compound & symmetry & functional & magnetocrystalline anisotropy energy per unit volume [MJ/m³] & anisotropy energy E$_{ani}$ [meV per magnetic atom] \\
\hline
NiPd3Cu4 & P4/mmm & r2SCAN+SOC & -0.33 & -0.21 \\